ordered ZrSe1.5S1.5, atomically thin sheet, biaxial strain ε_∥ = +2% by PBE => calculated minimum direct band gap 0.735 eV
orthorhombic AlGa3N2P2 in #35, (001) biaxial strain, ε = +3.6% by PW91 (remark: doubtful: the gap is so narrow that the bands may be crossed or inverted) => calculated minimum direct band gap 0.015 eV
MoS3Se3W2, atomically thin sheet, uniaxial strain ε_yy = +3.6%, y in-plane and ⊥ shortest lattice vector by PBEsol => calculated minimum direct band gap 1.560 eV
GaS, atomically thin sheet by RPBE => calculated minimum direct band gap 2.716 eV